We ran DFT (PBEsol) on HfMnRu₂ (space group P4/mmm) (lattice fixed to that of NbMnRu₂) and found that its lowest optical-branch frequency at the BZ center (negative for an imaginary mode) is 130.3 cm^-1.
We ran PBEsol+D3 on AlSe (space group R3̄m) and found that its lowest optical-branch frequency at the BZ center (negative for an imaginary mode) is 62.57 cm^-1.
When MgHgO₂ (space group Pmmn) is calculated with PET-OMAD-S (machine-learned potential), the lowest optical-branch frequency at the BZ center (negative for an imaginary mode) is 39.80 cm^-1.
When A15 V3Sn (space group Pm-3n) (-0.5% uniaxial strain along [110]) is calculated with HSE06 hybrid DFT, the lowest optical-branch frequency at the BZ center (negative for an imaginary mode) is 89.10 cm^-1.
When Rb2SCl4IBr (space group I4) (on the lattice of K2SCl4IBr) is calculated with DFT (PBEsol), the lowest optical-branch frequency at the BZ center (negative for an imaginary mode) is 17.56 cm^-1, the average ε∞ is 4.758 and the static refractive index n(0) averaged over directions is 2.181.
When Cl₃F (space group Cmc2₁) (at 4 GPa) is calculated with r²SCAN+D3(BJ), the lowest optical-branch frequency at the BZ center (negative for an imaginary mode) is -31.21 cm^-1.
We ran optB88-vdW on Ga₂BSb₃ (space group Imm2) and found that its lowest optical-branch frequency at the BZ center (negative for an imaginary mode) is 49.96 cm^-1.
We ran rVV10 on Lu2IClBr4 (space group P1) (on the lattice of In2IClBr4) and found that its lowest optical-branch frequency at the BZ center (negative for an imaginary mode) is 42.87 cm^-1.